At the r2SCAN+rVV10 level, AuSn₅Se₄ in #139 shows a volume-specific absorption cross-section σ_abs/V of a small sphere in H₂O (400–700 nm) of 11 μm²/μm³ and a volume-specific absorption cross-section σ_abs/V of a small sphere in H₂O (700–1350 nm) of 3.6 μm²/μm³.